Crystal, Case, Theory, Remark, Isotropic hyperfine parameter a for ²⁷Al [MHz], ²⁷Al dipolar hyperfine coupling b (A∥ = a_iso + 2b) [MHz]
wurtzite AlN, "complex of Al-site Zr and Al-site B, charge 0, spin 1/2, about C1 symmetry, nucleus: Al with 4 N at 1.87 to 1.94 Å, 2.89 Å from the atom with the most spin", DD-PBE0 on HSE06 geometries, the isotropic part lacks core polarization, -3.12, 2.64
alpha-Al2O3, "complex of Al-site Hf and Al-site C, charge +1, spin 1/2, about C3 symmetry, nucleus: Al with 6 O at 1.84 to 1.96 Å, 2.95 Å from the atom with the most spin, mean of 3 alike", r2SCAN on HSE06 geometries, this charge is never the stable one; the isotropic part lacks core polarization, 5.71, 0.93